rhombohedral BiBaO₃ (101̄0) surface in R3̄, no. 148, 7.1 Å film
functional: r2SCAN
ionization energy: 5.21 eV

Ag2AuVS4 in I-42m, (100) surface, 8.3 Å film
functional: r2SCAN
surface energy: 0.26 J/m²

In₄PAsSb₂ in P4̄m2, no. 115, neutral In antisite on the Sb site, 32-atom cell
functional: r2SCAN
computed gap between filled and empty levels: 0.000 eV

Sn₃S₄Se₂, neutral S antisite on the Se site in a sheet, 36-atom cell
functional: r2SCAN
remark: doubtful
electron affinity: 5.11 eV